Calculated properties

## ZrSSe, 2D sheet
HSE06 results
ionization potential: 6.55 eV

## AgTe₂Se (I4/mmm, #139)
r2SCAN+D4 results
remark: doubtful
density of states within about 0.4 eV of the Fermi level: 0.450 states/eV per atom

## NaLiPNbS6 (R3)
PBEsol results
remark: doubtful: it includes the strain energy of another functional's geometry
energy of mixing from Li2PNbS6 and Na2PNbS6 in the R3 structure: -5.455 meV/atom

## ordered Si₀.₁₂₅Ge₀.₈₇₅ (P-43m, #215)
PBE results
energy of mixing from Si and Ge in the Fd-3m structure: 11.40 meV/atom